We ran AMSET (r2SCAN's bands fitted to HSE06's, with spin-orbit coupling) on AgMg₂InS₄ (Pmn2₁, orthorhombic) (temperature: 300, bands: hse06, carriers: holes, doping: 19) and found that its mobility of holes at 300 K by AMSET is 10.7 cm²/(V s), its mobility of holes at 300 K by AMSET along the second-best axis is 5 cm²/(V s), its share of polar phonons in the pure crystal's scattering of holes at 300 K is 82 %, its rate at which polar phonons scatter holes in the pure crystal at 300 K is 91.2 per ps, its mobility with 10¹⁹ holes per cm³ at 300 K by AMSET is 8 cm²/(V s) and its conductivity with 10¹⁹ holes per cm³ at 300 K by AMSET is 13 S/cm.
When wurtzite-stannite Cu₂MgSnS₄ (temperature: 300, bands: hse06, carriers: holes, doping: 19) is calculated with AMSET (r2SCAN's bands fitted to HSE06's, with spin-orbit coupling), the mobility of holes at 300 K by AMSET is 35.7 cm²/(V s), the mobility of holes at 300 K by AMSET along the second-best axis is 22 cm²/(V s), the share of polar phonons in the pure crystal's scattering of holes at 300 K is 89 %, the rate at which polar phonons scatter holes in the pure crystal at 300 K is 37.4 per ps, the mobility with 10¹⁹ holes per cm³ at 300 K by AMSET is 23 cm²/(V s) and the conductivity with 10¹⁹ holes per cm³ at 300 K by AMSET is 37 S/cm.